Simulation summary

Task: estimate the SevenNet-l3i5+D3(BJ) (machine-learned potential) result for a neutral O-site vacancy (site 2 of 3) in Ti2SrBaO6 (Imm2, no. 44) (30-atom supercell, elemental reference states) (remark: doubtful).
Answer: formation energy E_f 5.37 eV

Q: What does MACE-MPA-0 (machine-learned potential) give for a neutral Fe-site vacancy in FeBr3 (R-3, no. 148) ((0001) biaxial strain ε = -2.4%, 32-atom cell, Fe-rich limit) (remark: doubtful: it includes the strain energy of another functional's geometry)?
A: The formation energy E_f is 2.07 eV.

Q: What does DFT (LDA) give for neutral In on the As site (next to 2 Al and 2 In) in InAl3Sb2As2 (Pmm2, no. 25) (32-atom supercell, elemental reference states) (remark: doubtful: it includes the strain energy of another functional's geometry)?
A: The formation energy E_f is 2.17 eV.

Task: estimate the DFT-PBE result for neutral Ga on the Al site in AlGaAsSb (R3m, no. 160) (28-atom supercell, elemental reference states).
Answer: formation energy E_f 0.21 eV

Task: estimate the PBE+D3(BJ) result for neutral S on the Mo site in molybdenite (MoS2) (P63/mmc, no. 194) (sulfur-rich, 24 atoms/cell).
Answer: formation energy E_f 2.88 eV

Task: estimate the PET-OMat-S (machine-learned potential) result for neutral interstitial Cu in ordered Sn0.2Si0.8C (P3m1, no. 156) (30-atom supercell, elemental reference states).
Answer: formation energy E_f 4.08 eV

Q: What does DFT-r2SCAN give for a neutral S-site vacancy (site 2 of 4) in W2NbTaS8 (Imm2, no. 44) (24-atom supercell, elemental reference states) (remark: doubtful: it includes the strain energy of another functional's geometry)?
A: The formation energy E_f is 2.45 eV.

Q: What does MACE-MPA-0 (machine-learned potential) give for a neutral Si-site vacancy (site 5 of 8) in Ge3Si4 (Cm, no. 8) (silicon-rich, 42 atoms/cell)?
A: The formation energy E_f is 2.77 eV.

Task: estimate the DFT-r2SCAN result for neutral Al on the Ru site in B2 AlRu (ruthenium-rich, 32 atoms/cell).
Answer: formation energy E_f 1.50 eV

Task: estimate the PBE+D3(BJ) result for a neutral Al-site vacancy (site 1 of 3) in ordered Ga0.25Al0.75N (P3m1, no. 156) (32-atom supercell, elemental reference states) (remark: doubtful: it includes the strain energy of another functional's geometry).
Answer: formation energy E_f 9.40 eV

Task: estimate the rev-vdW-DF2 result for a neutral Ge-site vacancy (next to 3 Ge and 1 Si) in GeSi2 (C2/m, no. 12) (germanium-rich, 72 atoms/cell) (remark: doubtful: it includes the strain energy of another functional's geometry).
Answer: formation energy E_f 2.08 eV

Q: What does DFT (LDA) give for a neutral In vacancy (site 1 of 4) in In4Te2SeS (P3m1) (32-atom cell, from the pure elements) (remark: doubtful: it includes the strain energy of another functional's geometry)?
A: The formation energy E_f is 2.63 eV.

Q: What does DFT-PBE give for a neutral Ga vacancy in GaAlAs2 (P2/m) (32-atom cell, from the pure elements) (remark: doubtful: it includes the strain energy of another functional's geometry)?
A: The formation energy E_f is 2.11 eV.

Q: What does PET-MAD-S 1.6 (machine-learned potential) give for a neutral W-site vacancy (next to 6 S) in WSeS (P-3m1, no. 164) (36-atom supercell, elemental reference states) (remark: doubtful: it includes the strain energy of another functional's geometry)?
A: The formation energy E_f is 5.50 eV.

Q: What does DFT-PBE give for a neutral N-site vacancy (next to 1 In and 5 Sc) in InSc2N3 (I4/mmm, no. 139) (30-atom supercell, elemental reference states)?
A: The formation energy E_f is 2.84 eV.

Q: What does DFT-PBEsol give for the neutral Si self-interstitial in SnSi2 (P3m1, no. 156) (tin-rich, 24 atoms/cell) (remark: doubtful)?
A: The formation energy E_f is 1.87 eV.